Q: What does GGA-PBE give for tetragonal NpRh₄As₃ [P4/mmm, No. 123]?
A: The maximum atomic magnetic moment μ_max is 3.82 Bohr magnetons, the saturation magnetisation μ_0M_s is 0.00 T, the magnitude of the spin polarization at the Fermi level is 0.0 % and the min(E_non-FM) − EFM is 0.0 meV per magnetic atom.

Task: estimate the r²SCAN result for orthorhombic LaPtGe [Pnma, No. 62].
Answer: volumetric mass density 10.31 g/cm3, energy relative to the most stable decomposition products 62 meV atom⁻¹, energy of cohesion 5.64 eV/atom and electronic DOS g(EF) 0.76 per eV per atom

Task: estimate the r²SCAN result for TlCuMnO2 [Ima2].
Answer: computed min. direct gap 1.24 eV

Task: estimate the r²SCAN+rVV10 result for rhombohedral NiBO₃ [R3̄, No. 148].
Answer: volume per atom 8.2 Å3/atom